DFT (r2SCAN) gives the (0001) surface of Ti3Cr2Ge3 (P6_3/mcm, #193) (remark: on (0001), next to Ti) a H2 dissociation barrier starting from the gas-phase molecule at the r2SCAN level of 0.005 eV.
DFT (r2SCAN) predicts that the (001) surface of Ba3O (Cmme, #67) (remark: on (001), next to Ba) has a H2 dissociation barrier starting from the gas-phase molecule at the r2SCAN level of 0.087 eV, an E_ads(dissociated H2, adjacent fragments, r2SCAN) of -1.76 eV and a H2 dissociation TS energy (r2SCAN) of 0.09 eV.
DFT (r2SCAN) gives the (102) surface of ErAgSb2 (P4/nmm, #129) (remark: on (102), nearest to Er and Sb) a H2 dissociation barrier starting from the gas-phase molecule at the r2SCAN level of 0.54 eV, a r²SCAN barrier height ΔE‡ for dissociating adsorbed H2 of 0.73 eV, a H2 dissociation TS energy (r2SCAN) of 0.54 eV and an E_ads(dissociated H2, adjacent fragments, r2SCAN) of 0.31 eV.
DFT (r2SCAN) gives the (-111) surface of Cu2HgGeSe2S2 (C2, #5) (remark: on the CuS side of (−111), next to Hg and S) a H2 dissociation barrier starting from the gas-phase molecule at the r2SCAN level of 0.717 eV and a H2 dissociation TS energy (r2SCAN) of 0.72 eV.
DFT (r2SCAN) gives the (100) surface of Ag2SnTe2S (Cmc2_1, #36) (remark: on (100), next to S and Sn) a H2 dissociation barrier starting from the gas-phase molecule at the r2SCAN level of 1.349 eV, an E_ads(dissociated H2, adjacent fragments, r2SCAN) of 0.88 eV and a H2 dissociation TS energy (r2SCAN) of 1.35 eV.
DFT (r2SCAN) gives the (10-11) surface of Ca3Cu2Al7 (R-3m, #166) (remark: on (10−11), next to Ca) a H2 dissociation barrier starting from the gas-phase molecule at the r2SCAN level of 0.169 eV, a r²SCAN barrier height ΔE‡ for dissociating adsorbed H2 of 0.27 eV and a H2 dissociation TS energy (r2SCAN) of 0.17 eV.
DFT (r2SCAN) gives the (130) surface of Ti4GeN2 (Cmcm, #63) (remark: on (130), with the saddle 0.47 eV below the gas) a H2 dissociation barrier starting from the gas-phase molecule at the r2SCAN level of 0 eV.
DFT (r2SCAN) gives the (010) surface of Pr5Eu (Cmmm, #65) (remark: on the Pr side of (010), with the saddle 0.26 eV below the gas) a H2 dissociation barrier starting from the gas-phase molecule at the r2SCAN level of 0 eV.
DFT (r2SCAN) gives the (100) surface of CdIn5O8 (F-43m, #216) (remark: on (100), next to In and O) a H2 dissociation barrier starting from the gas-phase molecule at the r2SCAN level of 0.612 eV and a H2 dissociation TS energy (r2SCAN) of 0.61 eV.
DFT (r2SCAN) predicts that the (012) surface of Ti3MoB4 (Pm, #6) (remark: on the TiMoB2 side of (012), with the saddle 0.52 eV below the gas) has a H2 dissociation barrier starting from the gas-phase molecule at the r2SCAN level of 0 eV.
DFT (r2SCAN) gives the (121) surface of Ag4Sn (I4/m) (remark: on (121), next to Ag) a H2 dissociation barrier starting from the gas-phase molecule at the r2SCAN level of 1.095 eV, an E_ads(dissociated H2, adjacent fragments, r2SCAN) of 0.22 eV and a H2 dissociation TS energy (r2SCAN) of 1.09 eV.
DFT (r2SCAN) predicts that the (011) surface of Ca2AgAu2 (Immm) (remark: on (011), next to Ag, Au and Ca) has a H2 dissociation barrier starting from the gas-phase molecule at the r2SCAN level of 0.381 eV, a r²SCAN barrier height ΔE‡ for dissociating adsorbed H2 of 0.45 eV, a H2 dissociation TS energy (r2SCAN) of 0.38 eV and an E_ads(dissociated H2, adjacent fragments, r2SCAN) of -0.12 eV.
the study of a molecule's splitting in DFT (r2SCAN, on a path from the gas that only a learned potential relaxed) predicts that the (100) surface of Zr5Ge2Bi2 (Cmce, #64) (remark: on (100)) has a H2 dissociation barrier starting from the gas-phase molecule at the r2SCAN level of 0 eV.
DFT (r2SCAN) gives the (100) surface of Ba12Si3O5 (Ia-3d) (remark: on the first side of (100), with the saddle 0.14 eV below the gas) a H2 dissociation barrier starting from the gas-phase molecule at the r2SCAN level of 0 eV.
DFT (r2SCAN) predicts that the (111) surface of η-Ti4Cu2O (remark: on the Ti side of (111), with the saddle 0.58 eV below the gas) has a H2 dissociation barrier starting from the gas-phase molecule at the r2SCAN level of 0 eV.
DFT (r2SCAN) gives the (102) surface of Ga2BiAs (I-42d, #122) (remark: on (102), next to As and Ga) a H2 dissociation barrier starting from the gas-phase molecule at the r2SCAN level of 0.966 eV, an E_ads(dissociated H2, adjacent fragments, r2SCAN) of -0.06 eV and a H2 dissociation TS energy (r2SCAN) of 0.97 eV.